Task: estimate the PBEsol ΔSCF on r²SCAN+rVV10 geometries result for a surface O atom (bonded to 2 Si, and to Ru of the adsorbate; 2.1 Å below the adsorbate-free surface's top heavy atom) beside the adsorbed product of the step O-Ru(C5H5)* + H2 → O-RuH* + CpH (earlier: RuCp2 binds at O-H and loses Cp as CpH) on α-cristobalite SiO2(101) with 4.9 single silanols per nm² (coverage 0.61 per nm²) (remark: its lab check passed, but had no case like this; the product may have lower forms).
Answer: EB(O 1s) (adsorbate-free surface E_vac = 0, calibrated to one experimental line) 537.85 eV and binding energy offset of the oxygen 1s photoemission peak from the substrate's own peak -0.09 eV

Q: What does RPBE on rescaled r²SCAN geometries give for a freestanding (110) thin film (t = 0.63 nm) of RhAl (Pm-3m) (3 atomic layers thick, top surface covered by an ordered fluorine overlayer at 8 atoms nm⁻²) (remark: not checked against measurements)?
A: The adsorption energy per F atom relative to ½ F2 (negative = bound, no ZPE) is -3.33 eV.

Q: What does rev-vdW-DF2 give for Rh(CH2CHCH) adsorbed at the Si-terminated (011) face of MnP-structured RhSi, with axes b < a < c?
A: The q_Bader(ads) is -1.13 e, the work function change upon adsorption at one adsorbate per 1.58 nm² is -0.26 eV and the highest harmonic wavenumber of the adsorbate is 3086 1/cm.

Task: estimate the r2SCAN result for Cl on O's site in amorphous InGaZnO4 (cooled at 270 K/ps) (charge +1, as a chloride ion, with Cl bonded to Ga at 2.47 Å, In at 2.50 Å, In at 2.81 Å) (remark: a learned potential made the glass).
Answer: highest harmonic LVM wavenumber of the defect in a rigid host 296 1/cm and Bader partial charge on that chlorine -0.68 e

Task: estimate the r²SCAN+rVV10 result for MoCl5 adsorbed on a full inhibitor layer of benzenethiol (bound by PhSH → C6H5* + S* + ½ H2; 2.0 per nm²) on W(110) (clean surface) (1.48 nm² of surface per supercell) (remark: not checked against measurements; the inhibitors move aside, over an unknown barrier).
Answer: adsorption energy of the intact molecule, negative when bound -2.18 eV

Task: estimate the TASK on r²SCAN geometries result for GaN:Se (P63mc, [Se] = 1.2×10²¹ cm⁻³, 2.78% of N sites) (neutral dopants in a periodic supercell, undoped r2SCAN lattice parameters, without SOC) (remark: not checked against measurements).
Answer: v_doped/v_undoped (band velocity at the Fermi surface, supercell folding corrected) 0.99, unfolded spectral weight at the Fermi level 92 %, Se contribution to the band at the Fermi level 0.6 % and host band weight on the substitution site before doping (at the Fermi surface) 1.8 %

Task: estimate the ωB97M-V//ωB97X-D3(BJ) result for gaseous NiCl2(py) (name: dichloro(pyridine)nickel).
Answer: Cl 3p weight in the hole orbital created by vertical ionization 66 %, Ni 3d weight in the hole orbital created by vertical ionization 33 % and RMS radius of the orbital vacated by vertical ionization 2.0 angstrom

Task: estimate the ωB97M-V//ωB97X-D3(BJ) result for GeI → Ge + I (gas phase) (remark: not checked against measurements; an atom's spin-orbit lowering may be too small).
Answer: D_0 2.78 eV

Q: What does scalar-relativistic MP2 give for an isolated O⁰–Xe⁰ atom pair (ΔE = E_pair − ΣE_atom, lowest electronic state identified) (remark: not checked against measurements)?
A: The interaction energy at a separation of 0.5 Å is 867.3 eV, the interaction energy at a separation of 0.6 Å is 496.2 eV, the interaction energy at a separation of 0.7 Å is 302.9 eV, the interaction energy at a separation of 0.8 Å is 191.1 eV, the interaction energy at a separation of 0.9 Å is 119.7 eV and the interaction energy at a separation of 1 Å is 72.95 eV.

Q: What does HSE06-D3(BJ)//r²SCAN+rVV10 give for the reaction SiH2Cl* → SiHCl* + H* (decomposition of an adsorbed fragment; the group's H moves to a surface Si atom that is three or more bonds from its site, and its Si atom bonds to a surface C atom that is two bonds from its site) at the two atoms of one dimer (Si-SiH2Cl and Si-Cl) on otherwise clean Si(001)-2×1 with one C atom in the nearest like top site not bonded to the site (slab model with a 2.36 nm² lateral cell) (remark: r2SCAN+rVV10 missed its lab check on barriers; a lower path may exist; its electronic state is in doubt; the reference surface relaxed to a lower form)?
A: The forward reaction barrier, Ea,fwd is 1.59 eV and the energy barrier of the reverse step is 2.11 eV.

Q: What does r2SCAN give for Zr5Sn3Se (P63/mcm)?
A: The a-axis length is 8.621 angstrom and the c-axis length is 6.057 angstrom.

Task: estimate the scalar-relativistic ωB97M-V result for a free pair of neutral palladium atoms (ΔE = E_pair − ΣE_atom, lowest electronic state identified) (remark: not checked against measurements).
Answer: interaction energy at a separation of 2.4 Å -0.229 eV

Q: What does transition-state theory on RPBE//r²SCAN+rVV10 give for the etch step (*Si)SiH(OH)2 + H2O(g) → *SiH + SiH(OH)3(g) (H2O breaking the last Si-Si back bond) on (111) surface of silicon with one H atop every top-layer Si atom (periodic surface cell, 1.15 nm² in area) (remark: r2SCAN+rVV10 missed its lab check on barriers)?
A: The log10 of the rate per empty site in s⁻¹ for gas-phase reactant at 1 Torr crossing the barrier at 25 °C is -18.7, the log10 of the rate per empty site in s⁻¹ for gas-phase reactant at 1 Torr crossing the barrier at 250 °C is -9.8 and the log10 of the rate per empty site in s⁻¹ for gas-phase reactant at 1 Torr crossing the barrier at 600 °C is -5.0.

Q: What does rev-vdW-DF2 give for the reaction CHCHCHC* → CHCHC* + CH* on Si-terminated Mo3Si(110) (remark: not checked against measurements)?
A: The ΔEr (each adsorbed species calculated separately) is 0.10 eV.

Q: What does r²SCAN ΔSCF on r²SCAN+rVV10 geometries give for a surface Ti atom (bonded to 5 O; 0.6 Å below the surface's top heavy atom; one of 9 alike) of bare anatase-phase TiO2 (001) substrate (remark: the real surface's full reconstruction is left out; the substrate's Ti line converged slowly; less sure, as electrons probably drifted into a level that the hole pulls down; less sure for a transition metal in a compound)?
A: The binding energy offset of the titanium 2p3/2 photoemission peak from the substrate's own peak is -0.36 eV and the relaxation contribution to the Ti 2p3/2 chemical shift with respect to the substrate peak is 0.28 eV.

Task: estimate the PBEsol on rescaled r²SCAN geometries result for the interstitial C-C pair in Ru (P63/mmc) (96 atoms in the defect-free supercell) (remark: not checked against measurements; may not be converged with the cell's size; may not be converged with the k-mesh; only an order of magnitude, with no vibrational entropy).
Answer: log₁₀ Keq for the pairing reaction X + Y ⇌ XY at 100 °C (dilute limit, concentrations normalized per host atom) 0.4 and log₁₀ Keq for the pairing reaction X + Y ⇌ XY at 400 °C (dilute limit, concentrations normalized per host atom) 0.2

Q: What does r²SCAN-D4//ωB97X-D3(BJ) give for the gas-phase dissociative ionization e⁻ + HNMe2 → CH2NHMe + H⁺ + 2 e⁻ (parent molecule: dimethylamine)?
A: The thermochemical onset at 0 K is 17.29 eV.

Task: estimate the r²SCAN+rVV10 result for a 5-layer stack of H-MoTe2 in AbA BcB AbA BcB AbA stacking (stacking order: bottom → top, anions: uppercase).
Answer: out-of-plane distance between the interfacial atomic planes of layers 1 and 2 from the bottom 3.568 angstrom, out-of-plane distance between the interfacial atomic planes of layers 2 and 3 from the bottom 3.562 angstrom, out-of-plane distance between the interfacial atomic planes of layers 3 and 4 from the bottom 3.562 angstrom and out-of-plane distance between the interfacial atomic planes of layers 4 and 5 from the bottom 3.568 angstrom

Task: estimate the DD-PBE0 on HSE06 geometries result for the Al-vacancy pair (Al_Hf–V_O) in monoclinic HfO2 (charge +2, spin 1/2, on the O site with 3 Hf at a mean 2.08 Å, about C1 symmetry, nucleus: O with 1 Al at 1.86 Å and 1 Hf at 2.13 Å, with the most spin).
Answer: ¹⁷O isotropic hyperfine coupling constant -50.1 MHz, A_dip(¹⁷O) (A∥ = A_iso + 2A_dip) -122 MHz, nuclear quadrupole coupling constant of ¹⁷O -12.3 MHz and N↑ − N↓ in the atom's Voronoi cell 0.796 electrons

Q: What does RPBE give for Pt2CuIn (P4/mmm) (remark: not checked against measurements)?
A: The spin-summed Fermi surface area is 19.0 Å⁻², the mean Fermi velocity vF is 7.58 ×10⁵ m/s and the Fermi-level DOS per atom is 0.285 states/(eV atom).

Q: What does r2SCAN give for an H atom (neighbours Zn at 1.67 Å (which has 3 O), Zn at 1.68 Å (3 O); nearest O at 2.27 and 2.49 Å) at interstitial H (charge 0; as H on metal; nearest metals Zn at 1.7 Å, Zn at 1.7 Å, In at 2.8 Å, Zn at 3.0 Å and In at 3.0 Å) in amorphous indium zinc oxide with an atomic In:Zn ratio of 1:5 (remark: a learned potential made the glass; the structure isn't a minimum in HSE06; this form is never the stable one in HSE06)?
A: The spin-up minus spin-down s-electron count in the atomic PAW sphere is 0.066 electrons.

Q: What does RPBE//rev-vdW-DF2 give for the Rh(C2H4)(acac)/Rh(111) adsorption system (acac: acetylacetonate) (remark: the same calculation in rev-vdW-DF2 missed its lab check)?
A: The ΔE_form (ref. Rh(s), CH4(g), H2O(g), H2(g)) is 9.63 eV.

Q: What does r²SCAN+rVV10 with HSE06 band edges give for interstitial B in 2H-WS2 (P63/mmc) (remark: a lower state may be missing; a charge may not be stable)?
A: The transition level ε(0/+) measured from the VBM is 0.36 eV, the transition level ε(0/+) measured down from the CBM is 1.22 eV, the transition level ε(−/0) measured from the VBM is 0.58 eV and the transition level ε(−/0) measured down from the CBM is 1.00 eV.

Task: estimate the ωB97X-D3(BJ) result for gaseous CH3Cl.
Answer: dipole moment 1.95 D

Task: estimate the HSE06 result for Au at an interstitial site (Au_i) in Ge-I (chemical potentials referenced to the elemental phases) (remark: an unsure finite-size correction; a lower state may be missing; the guest may have taken a host atom's site; not checked against measurements).
Answer: energy of formation for net charge -1 with the electron chemical potential at the VBM 3.61 eV

Task: estimate the r2SCAN result for Cl at an interstitial site (Cl_i) in PtAl2 (Fm-3m) (remark: a host atom left its site as it relaxed).
Answer: relaxation volume in a 192-site supercell 24.4 Å³, distance from the point-defect atom to the closest aluminum atom 2.27 angstrom and net atomic charge of the Cl defect atom from Bader analysis -0.88 e

Q: What does HSE06 give for the Al-O pair (Al_Si–O_i) in β-Si3N4 (charge +1, spin 1, about C1 symmetry, nucleus: O with 1 N at 1.45 Å and 1 Al at 1.92 Å, part of the defect, 3.63 Å from the atom with the most spin)?
A: The ¹⁷O isotropic hyperfine coupling constant is -18.0 MHz, the A_dip(¹⁷O) (A∥ = A_iso + 2A_dip) is -36.2 MHz, the N↑ − N↓ in the atom's Voronoi cell is 0.413 electrons, the site-projected net spin of s character (PAW sphere) is 0.007 electrons and the net p-electron spin within the atom's projector augmented-wave sphere is 0.368 electrons.

Task: estimate the B2GP-PLYP-D3(BJ)//ωB97X-D3(BJ) result for the gas-phase dissociation P(SH)2 → P(SH) + SH (remark: not checked against measurements; a ground state's spin is unsure).
Answer: D_0 2.70 eV

Task: estimate the PBE0-D3(BJ)//ωB97X-D3(BJ) result for the gas-phase dissociative electron attachment e⁻ + SiBr(NMe2)2 → SiBr(NMe2) + NMe2⁻ (remark: not checked against measurements).
Answer: thermochemical onset at 0 K 1.60 eV

Q: What does r2SCAN give for bcc-Mo(110)/MoO3/bcc-Mo(110) with a roughly 7 Å melt-quenched MoO3 layer (arithmetic mean of 3 small samples, bottom-up order, close-packed directions of the two crystals parallel) (remark: this method missed its lab check; a learned potential made the glass; the film has reacted with the leads)?
A: The minimum rigid work of separation over all cuts is 2.52 J m-2 and the W_sep (relaxed) at the weakest rigid cut is 1.26 J m-2.

Q: What does HSE06 + a hydrogenic model with r²SCAN's band mass give for interstitial B in rutile GeO2 (P42/mnm) (remark: a lower state may be missing; the host's gap may be too narrow; this method missed its lab check)?
A: The transition level ε(0/+) measured from the VBM is 3.78 eV and the transition level ε(0/+) measured down from the CBM is 0.02 eV.

Task: estimate the HSE06 on r²SCAN geometries result for an O atom (bonded to 1 In and 2 Ga; to 2 In and 2 Ga without the defect; 2.83 Å from the defect) at an O vacancy (charge 0; the missing O was bonded to 2 In and 1 Ga; nearest metals Ga at 1.5 Å, In at 1.7 Å, In at 2.7 Å, Ga at 3.1 Å and Ga at 3.2 Å) in amorphous In-Ga oxide (In:Ga = 1:1) (remark: such values missed their lab check; a learned potential made the glass).
Answer: C_Q (e²qQ/h) of ¹⁷O 4.66 MHz